DFT results

r2SCAN run on AgCu₂Al (P4mm, No. 99), neutral copper vacancy (VCu) (8-fold site), calculated in a cell of 32 atoms finished: average nearest-neighbor outward relaxation at the defect site = -0.090 angstrom, largest displacement of a host atom = 0.117 angstrom